RPBE-D3//r2SCAN+rVV10 run on N2H4 adsorbed on bare monoclinic HfO2(-111), coverage 0.76 per nm², intact finished: electronic adsorption energy ΔE_ads, exothermic negative = -1.71 eV